Simulation summary

Q: What does DFT (PBE) give for MoN<sub>2</sub>Zr in P-6m2, #187?
A: The bulk modulus B<sub>0</sub> is 279 GPa.